Computed values

With GGA-PBEsol, we obtain for HfO2 in the tetragonal P42/nmc structure with Er replacing 6.25% of the cations, charge-balanced by vacancies on 1.56% of the O sites (in-plane lattice fixed to the polar phase's (001) plane at 0% biaxial strain, most stable orientation of this phase, one Hf30Er2O63 special quasirandom structure) (remark: the same calculation in r2SCAN+rVV10 missed its lab check; the tetragonal cell is distorted, and is tetragonal only on average) an energy relative to the polar orthorhombic Pca2_1 film of 44.5 meV per formula unit.
With LDA, we obtain for o-HfO2 (Pca21) with 12.5 cation % La filled layer by layer into adjacent cation planes stacked along [001] and compensating vacancies at 3.12% of the O positions (zero stress, Hf28La4O62 supercell, homogeneous polarization switching via the tetragonal phase) (remark: not checked against measurements; the polar phase is strongly distorted; the tetragonal structure is no minimum here, so the path may pass by others) an activation barrier for ferroelectric switching of 111.7 meV per formula unit, an E_reversed − E_initial (dopants fixed in place) of 96.8 meV per formula unit and a Ps = ΔP/2 along the c axis of 41.2 μC/cm².
Calculations on Na at the Mo position in 2H-MoTe2 (dopant-favourable growth limit, (Δμ_Na, Δμ_Mo) = (-1.61, -0.75) eV with respect to the elements) with r2SCAN+rVV10 with HSE06 band edges (remark: not checked against measurements) yield a formation energy in the +1 charge state with the Fermi level at the valence band maximum of 3.83 eV, a formation energy in the 0 charge state with the Fermi level at the valence band maximum of 3.94 eV, a formation energy in the -1 charge state with the Fermi level at the valence band maximum of 4.36 eV, a formation energy in the -2 charge state with the Fermi level at the valence band maximum of 5.06 eV and a defect formation energy at mid-gap of 3.76 eV.
With r²SCAN, we obtain for an O atom (bonded to 3 Ga; 2.72 Å from the defect) at interstitial H (charge -1; as a hydroxyl; nearest metals Ga at 2.4 Å, Ga at 2.5 Å, Ga at 2.5 Å, Ga at 2.7 Å and Ga at 2.9 Å) in amorphous GaZnO_x (Ga/Zn = 5/1) (remark: such values missed their lab check; a learned potential made the glass; metals trap two of the electrons; includes a lasting rearrangement of the glass) a C_Q(¹⁷O) of 5.58 MHz and an asymmetry parameter of the nuclear quadrupole interaction of 0.15.
With r2SCAN+rVV10, we obtain for a single niobium atom on the (111) face of aluminum (remark: functionals disagree on its spin) a shortest distance to an Al atom at the transition state of the lowest-barrier hop of 2.49 Å, a height above the topmost atom of the clean surface at the saddle point of the lowest-barrier hop of 1.81 Å and an abs(ms) of the adatom from Hirshfeld partitioning, saddle point of the lowest-barrier hop of 2.37 μB.
Calculations on MoO2Br2 adsorbed on Mo(321) precovered with 7.2 CH3 per nm² (1.11 nm² cell) with rev-vdW-DF2 (remark: this method missed its lab check on clean surfaces; the layer rearranges into a higher form than its reference, and a lower one may exist; an adsorbed state may be short-lived; it may split as it lands; the search may have missed a lower arrangement of the layer) yield an E_ads − E_ads(clean surface), positive if weaker of 2.83 eV.
With DD-PBE0 on HSE06 geometries, we obtain for a S substitutional adjacent to a Ge substitutional in diamond cubic Si (No. 227) (charge +1, spin 1/2, about C3v symmetry, nucleus: Si with 3 Si at 2.35 Å and 1 Ge at 2.36 Å, 2.36 Å from the atom with the most spin, mean of 3 alike) (remark: the isotropic part lacks core polarization) a ²⁹Si isotropic hf coupling (Axx + Ayy + Azz)/3 of 9.04 MHz and an anisotropic part b of the silicon-29 hyperfine interaction (where A∥ = a + 2b) of 0.39 MHz.
Calculations on an interstitial W atom in monoclinic HfO2 (total magnetic moment 1 μB for q = +3 and 0 μB for q = +2) with r²SCAN (remark: the host also self-traps holes; such energies were too low in their lab check) yield a vertical emission energy for radiative capture of a hole by the defect in charge state +2 of 1.58 eV and an E_abs for hole photoemission to the valence band from q = +3 (vertical) of 3.21 eV.
Calculations on In2O3 (Ia-3) with Bi on 6.25% of the In sites (1.9×10²¹ cm⁻³) (periodic array of neutral dopants, site beside 6 O, at the undoped r2SCAN lattice, site symmetry -3, no spin-orbit coupling) with HSE06 on r2SCAN geometries (remark: not checked against measurements; another form is close in energy, and other methods may prefer it) yield a calculated mean energy of the in-gap impurity band above the valence band maximum of 1.22 eV, a calculated lower edge of the in-gap impurity band relative to the VBM of 0.81 eV, a calculated upper edge of the in-gap impurity band relative to the VBM of 1.29 eV, a proportion of in-gap impurity band states occupied by electrons of 100 %, a degree of localisation on Bi of the impurity band in the gap of 27 % and a contribution of the atoms neighboring Bi to the in-gap impurity band of 59 %.
Calculations on the recoil ejection of O from the surface of Si0.5Ge0.5(100)-(2×1) with one H per dimer atom plus 6.5 additional O per nm² (O kicked along the outward surface normal with 11.4 eV, bonded by 1 O-Ge and 1 O-Si bonds, 1.23 Å beneath the topmost atom, 1.22 nm² supercell, T = 0 K, single trajectory) with r2SCAN molecular dynamics yield a m(O) within the atomic spheres at t = 66.72 fs of 1.39 μB and a m(O) within the atomic spheres at t = 98.32 fs of 1.48 μB.
With ωB97M-V/SMD//B3LYP-D4, we obtain for the third transition state in the aqueous cleavage of the Si-N bond of Si(OH)3-NHSi(OH)3 (a cluster model of silicon nitride) by OH⁻ with N(CH3)4⁺ (3 further explicit waters, etchant at 1 mol/L, its parts already together, associative path; at this point: Si-N breaks) a Wiberg bond order between the central Si and the leaving N of 0.21, a net atomic charge of the silicon centre from intrinsic atomic orbitals of 1.89 e and an IAO-derived partial atomic charge on the N being displaced of -0.99 e.
Calculations on Si–Si bond oxidation in SiH2(SiH3)-SiH3 (Si cluster model) by aqueous HO2⁻ (explicit solvation by 6 extra waters, 1 molar etchant, oxidation in more than one elementary step) with ωB97M-V/C-PCM//B3LYP-D4 (remark: this method missed its lab check) yield a ΔG‡ at 25 °C (maximum rise in G from the reactants or any prior minimum) of 55.3 kJ mol⁻¹ and a log10(k_Eyring/s⁻¹) per bond at 25 °C with 1 mol/L etchant of 3.1.